According to optB86b-vdW on r2SCAN geometries, vacancy-assisted indium migration in TaSi2 (P6222) (replacing silicon, with a silicon-site vacancy as its partner) (remark: not checked against measurements; activation energies built on it missed their lab check) has a barrier to migration parallel to the (001) plane of 0.90 eV, an upper limit on the migration energy for diffusion in all three dimensions of 0.99 eV and a maximum saddle-point energy of the dopant-moving jumps, with the lowest dopant–vacancy pair as zero of 0.63 eV. At the DFT (r2SCAN) level, diffusion of interstitial helium in cubic CaF2 (path: the lowest for long-range travel, charge 0) (remark: not checked against measurements) shows a diffusion energy barrier of 1.55 eV, a volume of migration, defined as +∂E_m/∂p of 6.3 Å³, a dE_m/dε for in-plane biaxial strain, (001) plane (ε > 0 in tension, min. over orientations) of -55 meV/%, a strain derivative of the migration barrier for biaxial strain in the (001) plane (tensile positive), maximum over orientations of -48 meV/%, a minimum strain derivative of the migration barrier over orientations, uniaxial stress along [110] (tensile strain positive) of -23 meV/% and a highest change in migration barrier per unit tensile strain over all orientations, uniaxial stress along [110] of -3 meV/%.